Simulation summary

Formula  Space group  System  Method  Remark  Electron band mass [m_0]
β-zirconium nitride chloride  -  nanosheet, layer count 1  rev-vdW-DF2  -  0.58
B6P5N  P31m  -  DFT-PBE  -  0.34
Al6P2As3Sb  Cm  -  DFT-r2SCAN  -  0.33
Ga2TeSe  P-3m1  sheet, 2 layers  PBE+D3(BJ)  -  0.13
MoSSe  P6_3mc  nanosheet, layer count 1  PBE+D3(BJ)  doubtful  0.54
aluminium chloride  C2/m  nanosheet, layer count 1  rSCAN  -  1.31
Hf2SSe3  Pm  sheet, 1 layer  DFT (LDA)  -  0.34
1T-hafnium disulfide  -  nanosheet, 3 ML  GLLB-SC  doubtful: the result may have an error that comes from the set-up or the analysis  0.44
CaMgO4  P2_1/c  -  DFT-PBEsol  doubtful  2.37
BaSrHf2O6  Cmmm  -  DFT-PBE  -  0.48
BaCaMo2O8  I-4  -  DFT (LDA)  doubtful  2.18
2H-WTe2  P63/mmc  sheet, 1 layer  revPBE  -  0.32
bismuth oxide bromide  Pnma  -  DFT-r2SCAN  -  0.59
Y2Sc6AlInN10  P1  -  vdW-DF-C09  -  0.28
Cs6CuAgO2  P-6m2  -  DFT-r2SCAN  -  0.67
Li3Ga2AlS5O  Cm  -  PBE+D3(BJ)  doubtful  0.70
Ba3SrCa2Mo2O12  P-4m2  -  DFT-PBE  doubtful  0.90
SnGeS2  P2_1/m  -  rev-vdW-DF2  doubtful  0.24
AlGa3TeSeS2  P1  -  DFT-PBEsol  -  0.35
InGa2B3N3P3  P31m  -  DFT-PBE  doubtful: the gap is so narrow that the bands may be inverted  0.20
Cd8Te3SSe4  R3m  -  DFT-PBEsol  doubtful: the gap is so narrow that the bands may be inverted  0.04
Sb4Se3Te3  P2/m  nanosheet, layer count 1  rev-vdW-DF2  doubtful: the gap is so narrow that the bands may be inverted  0.11
YScInN3  Imm2  -  DFT (LDA)  -  0.37
WMoS3Te  Pmn21  -  vdW-DF2  -  0.62
HfZrGe2O8  Pm  -  WC  -  0.63
NaAgAu2F8  I422  -  PBEsol+D3(BJ)  -  1.61
InTeI  P2_1/c  -  r²SCAN+D3(BJ)  -  0.83
Ti4N4SO  Cm  -  DFT-PBE  -  1.01
LaY2AlO6  Cmc2_1  -  RPBE  -  0.59
PbHg2Zn3Se6  Cm  -  rev-vdW-DF2  -  0.27
Zn4TiSiO8  F-43m  -  DFT-PBEsol  -  0.32
WMoO6  Pmc21  -  rVV10  -  0.87